According to ωB97M-V//ωB97X-D3(BJ), PO<sub>2</sub>I⁻(g) → PO<sub>2</sub>⁻(g) + I(g) (remark: not checked against measurements) has a D(0 K) of 1.04 eV.